[RPBE on r2SCAN+rVV10 geometries] a shorted capacitor of polar (Pca21) Hf0.5Zr0.5O2 (001) between W(110) electrodes, 8 cation planes thick, ordered alloy, bcc W strained to fit the film, abrupt single-domain model, polarization counted from cubic fluorite, with 1/2 O removed for each outermost cation at its top interface, at the top electrode (remark: the same calculation in r2SCAN+rVV10 missed its lab check; includes any change in the interface's bonding): change in the interfacial barrier EC − EF on ferroelectric switching (P away from minus toward the electrode) = 0.52 eV
[LDA on r2SCAN+rVV10 geometries] a shorted capacitor of polar (Pca21) Hf0.5Zr0.5O2 (111) between Ru(0001) electrodes, 6 cation planes thick, ordered alloy, hcp Ru strained to fit the film, abrupt single-domain model, polarization counted from cubic fluorite, with 1 O removed for each outermost cation at its top interface, at the bottom electrode (remark: the same calculation in r2SCAN+rVV10 missed its lab check; includes any change in the interface's bonding): change in the interfacial barrier EC − EF on ferroelectric switching (P away from minus toward the electrode) = -0.22 eV